Simulation summary

Formula, Symmetry, System, Functional, Work function Φ [eV], experimental value
Mn5Pt6Sb5, I-4, (120) surface, DFT-r2SCAN, 4.49, -
BaBi2PdRh, P21/m, (103)-oriented surface, r2SCAN+rVV10, 3.67, -
GaTc2V, Fm-3m, (110)-oriented surface, r2SCAN+rVV10, 4.81, -
Pt3AgSn6, I4/mmm, (211) surface, DFT-r2SCAN, 4.36, -
Ba2PdSi, P21/m, (001)-oriented surface, DFT-r2SCAN, 1.70, -
FeGa, P6/mmm, (10-11) surface, DFT-r2SCAN, 4.08, -
Cu2NiTi, Pmmn, "(012)-oriented surface, no spin", DFT-r2SCAN, 4.48, -
B2 HfIr, -, (221)-oriented surface, DFT-PBEsol, 3.78, -
BaCu3Al2, Cmmm, (201) surface, DFT-r2SCAN, 2.96, -
NiScSi2Ti, C2/m, "(112)-oriented surface, no spin", DFT-r2SCAN, 4.29, -
Ir6La12Ru, R-3, (10-11)-oriented surface, DFT-r2SCAN, 2.61, -
InHf4N3, P63/mmc, (10-12) surface, DFT-r2SCAN, 3.25, -
AuCs2H2, I4/mmm, (101)-oriented surface, r2SCAN+rVV10, 1.86, -
face-centered cubic thorium, -, (331)-oriented surface, DFT-r2SCAN, 3.11, Th (Fm-3m): work function 3.51 eV (thermionic emission)
Be3Ni, Fm-3m, "(210)-oriented surface, no spin", DFT-r2SCAN, 4.69, -
mercury, Fm-3m, (001)-oriented surface, r2SCAN+rVV10, 4.56, "Hg (solid, R-3m): work function 4.43 eV (polycrystal, 173 K)"